Simulation summary

Ge-substituted wurtzite GaN (cation-site fraction 12.5%) with compensating cation vacancies (cation-site fraction 4.17%), stress-free, one quasi-random Ga40Ge6N48 cell, lowest unconstrained path found for polarization reversal in 48 formula units by HSE06 on r2SCAN+rVV10 geometries -> calculated band gap (at the transition state) 2.16 eV